DFT results

Formula, Space group, Case, Functional, Remark, Electron affinity [eV], experiment
tetragonal SrC2, I4/mmm, "(110) surface, 8.7 Å film", r2SCAN meta-GGA, -, 2.69, -
tetragonal O2 Si1 (110), No. 82, 12.5 Å thick film, DFT-LDA, -, 4.77, O2 Si1 (amorphous): electron affinity = 0.9 eV (298 K)
4H-SiC, P63mc, "(10-10) surface, 10.7 Å film, hydrogen-capped", BLYP, -, 2.00, -
Mg1 O3 Zn2, -, "(010) slab, ~15 Å thick ({110} of the parent cubic lattice)", DFT-LDA, -, 5.07, -
β-Si3N4 (0001), No. 176, 4.4 Å thick film, HSE06 hybrid DFT, -, 4.08, Si3N4 (amorphous): electron affinity = 2.1 eV
gamma-CuBr (110), No. 216, 4.0 Å thick film, DFT-LDA, -, 2.83, -
trigonal Lu1 O3 Y1 (11-20), No. 156, 3.6 Å thick film, HSE06@PBE, -, 1.72, -
rhombohedral Al1 Ga1 O3 (11-20), No. 161, 4.9 Å thick film, WC, -, 4.80, -
S1 Se1 Sn1, -, ultrathin sheet, LAK, doubtful, 4.87, -
tetragonal Mg2 N4 Si1 Sn1 (100), No. 82, 4.7 Å thick film, PBE+D3, -, 3.52, -
orthorhombic SrSnO3 (100), No. 62, 11.6 Å thick film, DFT (PBE), -, 4.72, -
Pt3 S4 Se2, -, ultrathin sheet, HSE06@PBE, -, 4.25, -
Sn2SSe3, Cm, "sheet, 2 layers", PBEsol+D3, doubtful, 5.27, -
hexagonal Pb1 S1 (11-20), No. 186, 4.1 Å thick film, DFT (PBEsol), -, 3.33, Pb1 S1 (Fm-3m): electron affinity = 4.6 eV (300 K)
I2 Nb1 S1 Se1, -, ultrathin sheet, LDA+SOC, -, 4.04, -
LuNbO4, I41/amd, "(110) surface, 10.1 Å film", r2SCAN meta-GGA, -, 3.53, -